Simulation summary

cubic Tl₃BiF₆ [Fm-3m, no. 225], at 2 GPa by DFT (PBE) => unit-cell edge length a 9.623 Å, density 6.979 g/cm3, mean nearest-neighbor separation 2.512 Å, shortest bond length from Bi to its first coordination sphere 2.249 Å, longest Bi bond length in the first coordination shell 2.249 Å, ΔV/V_0 -5.787 %
TiSn3S4Se4 [Cm], +1.5% uniaxial strain along [100] by r2SCAN meta-GGA => unit-cell edge length a 12.83 Å, lattice constant b 7.531 Å, cell parameter along the c axis 7.395 Å, density 4.709 g/cm3, mean nearest-neighbor separation 2.554 Å, shortest bond length from Ti to its first coordination sphere 2.400 Å
trigonal ZnSiN₂ [P3m1, no. 156], +0.8% uniaxial strain along [1-100] by DFT (PBEsol) => unit-cell edge length a 3.060 Å, cell parameter along the c axis 5.204 Å, density 4.806 g/cm3, mean nearest-neighbor separation 1.781 Å, shortest bond length from Zn to its first coordination sphere 1.938 Å, longest Zn bond length in the first coordination shell 2.084 Å
CuRu2P2I2 [F-43m], -1% uniaxial strain along [111] by DFT (PBE) => unit-cell edge length a 10.61 Å, density 6.469 g/cm3, mean nearest-neighbor separation 2.368 Å, shortest bond length from P to its first coordination sphere 2.311 Å, longest P bond length in the first coordination shell 2.425 Å
orthorhombic TiNbSi₄ [F222, no. 22], -2.25% biaxial strain in the (001) plane by DFT (PBEsol) => unit-cell edge length a 4.670 Å, lattice constant b 8.059 Å, cell parameter along the c axis 8.657 Å, density 5.160 g/cm3, mean nearest-neighbor separation 2.536 Å, shortest bond length from Ti to its first coordination sphere 2.559 Å
La4Mn3FeSi4 [Pmm2] by DFT (PBEsol) => unit-cell edge length a 4.040 Å, lattice constant b 8.036 Å, cell parameter along the c axis 7.258 Å, density 6.261 g/cm3, mean nearest-neighbor separation 2.573 Å
orthorhombic YCuOS [Pmm2, no. 25], at 10 GPa by DFT (PBEsol) => unit-cell edge length a 3.714 Å, lattice constant b 4.193 Å, cell parameter along the c axis 3.909 Å, density 5.470 g/cm3, mean nearest-neighbor separation 2.112 Å, longest Cu bond length in the first coordination shell 2.277 Å
orthorhombic Ga₂NAs [Pmn2₁, no. 31] by r2SCAN meta-GGA => unit-cell edge length a 3.591 Å, lattice constant b 7.314 Å, cell parameter along the c axis 4.969 Å, density 5.811 g/cm3, mean nearest-neighbor separation 2.072 Å, minimum distance from Ga to any other atom 1.966 Å
orthorhombic Cu₅NiSn₂ [Amm2, no. 38], at 7.5 GPa by DFT (PBEsol) => unit-cell edge length a 4.202 Å, lattice constant b 5.293 Å, cell parameter along the c axis 9.307 Å, density 9.849 g/cm3, mean nearest-neighbor separation 2.541 Å, shortest bond length from Cu to its first coordination sphere 2.497 Å
rhombohedral LiInPCl [R3m, no. 160], at 2 GPa by PBE+D3(BJ) => unit-cell edge length a 3.939 Å, cell parameter along the c axis 18.11 Å, density 3.852 g/cm3, mean nearest-neighbor separation 2.489 Å, shortest bond length from Cl to its first coordination sphere 2.505 Å, longest Cl bond length in the first coordination shell 2.505 Å
TiMo [Cmmm] by DFT (PBE) => unit-cell edge length a 3.178 Å, lattice constant b 4.667 Å, cell parameter along the c axis 4.300 Å, density 7.489 g/cm3, mean nearest-neighbor separation 2.673 Å, shortest bond length from Ti to its first coordination sphere 2.673 Å
monoclinic ordered GeS₀.₂₅Se₀.₅Te₀.₂₅ [Pm, no. 6], +4.5% uniaxial strain along [010] by rev-vdW-DF2 => unit-cell edge length a 4.280 Å, lattice constant b 4.095 Å, cell parameter along the c axis 11.12 Å, density 5.183 g/cm3, mean nearest-neighbor separation 2.564 Å, shortest bond length from Ge to its first coordination sphere 2.412 Å
rhombohedral ordered PbZr₀.₅Ti₀.₅O₃ [R3m, no. 160] by DFT (PBE) => unit-cell edge length a 5.777 Å, cell parameter along the c axis 14.40 Å, density 7.778 g/cm3, mean nearest-neighbor separation 2.063 Å, minimum distance from Pb to any other atom 2.466 Å
monoclinic Li₂CoGeO₄ [P2/m, no. 10] by DFT (PBEsol) => unit-cell edge length a 5.075 Å, lattice constant b 2.858 Å, cell parameter along the c axis 5.189 Å, density 4.936 g/cm3, mean nearest-neighbor separation 1.974 Å, angle β between the conventional lattice vectors a and c 110.6 °
tetragonal Pb₂ScTaO₆ [P4/mmm, no. 123], at 4 GPa by r2SCAN meta-GGA => unit-cell edge length a 4.029 Å, cell parameter along the c axis 8.130 Å, density 9.265 g/cm3, mean nearest-neighbor separation 2.132 Å, shortest bond length from Pb to its first coordination sphere 2.694 Å, longest Pb bond length in the first coordination shell 3.039 Å
Ge2SbGaTe5 [P3m1], +0.8% biaxial strain in the (0001) plane by rev-vdW-DF2 => unit-cell edge length a 4.228 Å, cell parameter along the c axis 16.61 Å, density 6.292 g/cm3, mean nearest-neighbor separation 2.936 Å, shortest bond length from Te to its first coordination sphere 2.795 Å, longest Te bond length in the first coordination shell 3.194 Å
trigonal Ba₂ZrVS₆ [P-3m1, no. 164], +1.5% biaxial strain in the (11-20) plane by DFT (PBE) => unit-cell edge length a 6.929 Å, cell parameter along the c axis 6.001 Å, density 4.102 g/cm3, mean nearest-neighbor separation 2.613 Å, shortest bond length from S to its first coordination sphere 2.410 Å, longest S bond length in the first coordination shell 2.556 Å
ZnIn2SiO6 [R-3], +2% biaxial strain in the (0001) plane by DFT (PBE) => unit-cell edge length a 5.442 Å, cell parameter along the c axis 13.05 Å, density 6.238 g/cm3, mean nearest-neighbor separation 1.932 Å, shortest bond length from In to its first coordination sphere 2.136 Å, longest In bond length in the first coordination shell 2.136 Å
monoclinic CuFeV₂O₇ [C2, no. 5], +1.6% biaxial strain in the (010) plane by DFT (PBEsol) => unit-cell edge length a 6.458 Å, lattice constant b 8.159 Å, cell parameter along the c axis 5.100 Å, density 4.252 g/cm3, mean nearest-neighbor separation 1.768 Å, shortest bond length from Fe to its first coordination sphere 1.943 Å
tetragonal W₂TeO₉ [P4/mmm, no. 123], -1% biaxial strain in the (001) plane by r2SCAN meta-GGA => unit-cell edge length a 3.753 Å, cell parameter along the c axis 11.37 Å, density 6.628 g/cm3, mean nearest-neighbor separation 1.879 Å, shortest bond length from Te to its first coordination sphere 1.877 Å, longest Te bond length in the first coordination shell 1.881 Å
Zr2Ta5C7 [C2/m] by DFT (PBEsol) => unit-cell edge length a 10.55 Å, lattice constant b 3.182 Å, cell parameter along the c axis 9.537 Å, density 12.21 g/cm3, mean nearest-neighbor separation 2.224 Å, angle β between the conventional lattice vectors a and c 95.80 °
rhombohedral ordered Ga₀.₅Al₀.₅P₀.₅Sb₀.₅ [R3m, no. 160] by DFT (PBE) => unit-cell edge length a 4.133 Å, cell parameter along the c axis 20.39 Å, density 4.118 g/cm3, mean nearest-neighbor separation 2.467 Å
hexagonal CaGa₂ [P6/mmm, no. 191] by DFT (PBEsol) (remark: doubtful) => unit-cell edge length a 4.315 Å, cell parameter along the c axis 3.998 Å [measured: a = 4.31, c = 4.31 Å (AlB2 type)]
hexagonal AuPbO₂ [P6₃/mmc, no. 194], -1.6% uniaxial strain along [0001] by DFT (PBE) => unit-cell edge length a 3.790 Å, cell parameter along the c axis 12.24 Å, density 9.514 g/cm3, mean nearest-neighbor separation 2.100 Å, shortest bond length from O to its first coordination sphere 1.988 Å, longest O bond length in the first coordination shell 1.988 Å
orthorhombic Ho₂GdFe₂Ge₇ [Amm2, no. 38] by PBE+U => unit-cell edge length a 4.221 Å, lattice constant b 4.222 Å, cell parameter along the c axis 25.04 Å
monoclinic ordered Mg₀.₃₇₅Zn₀.₆₂₅O [Pm, no. 6], -2% uniaxial strain along [001] by DFT-LDA => unit-cell edge length a 7.609 Å, lattice constant b 3.247 Å, cell parameter along the c axis 7.404 Å, density 4.808 g/cm3, mean nearest-neighbor separation 1.945 Å, shortest bond length from O to its first coordination sphere 1.937 Å
monoclinic GeCSi₆ [Pm, no. 6], -3% biaxial strain in the (001) plane by DFT (PBE) => unit-cell edge length a 5.918 Å, lattice constant b 3.553 Å, cell parameter along the c axis 6.569 Å, density 3.043 g/cm3, mean nearest-neighbor separation 2.137 Å, shortest bond length from Ge to its first coordination sphere 2.076 Å
orthorhombic Ru₅Si₃ [Pbam, no. 55], +0.8% biaxial strain in the (001) plane by DFT (PBEsol) => unit-cell edge length a 5.249 Å, lattice constant b 9.846 Å, cell parameter along the c axis 3.984 Å, density 9.508 g/cm3, mean nearest-neighbor separation 2.424 Å, shortest bond length from Si to its first coordination sphere 2.381 Å
rhombohedral Ta₃V₈W [R3m, no. 160], +1.2% biaxial strain in the (0001) plane by DFT (PBE) => unit-cell edge length a 5.077 Å, cell parameter along the c axis 24.27 Å, density 10.43 g/cm3, mean nearest-neighbor separation 2.633 Å, shortest bond length from V to its first coordination sphere 2.483 Å, longest V bond length in the first coordination shell 2.544 Å
YAlO3 [R-3c], at 2 GPa by DFT (PBEsol) => unit-cell edge length a 5.241 Å, cell parameter along the c axis 12.55 Å, density 5.469 g/cm3, mean nearest-neighbor separation 1.950 Å, mean bond length between the Y site and its 12 nearest neighbours 2.616 Å [measured: YAlO3 (Pnma) at ambient pressure: density = 5.37 g/cm³ (298 K, Ce-activated)]
monoclinic Ti₃TaNb₂C₆ [P2/m, no. 10] by r2SCAN meta-GGA => unit-cell edge length a 5.396 Å, lattice constant b 3.120 Å, cell parameter along the c axis 7.640 Å, density 7.518 g/cm3, mean nearest-neighbor separation 2.178 Å, angle β between the conventional lattice vectors a and c 90.08 °
orthorhombic ordered InSe₀.₅S₀.₅ [Pmn2₁, no. 31], at 2 GPa by DFT (PBE) => unit-cell edge length a 4.061 Å, lattice constant b 4.458 Å, cell parameter along the c axis 10.93 Å, density 5.716 g/cm3, mean nearest-neighbor separation 2.584 Å, shortest bond length from S to its first coordination sphere 2.539 Å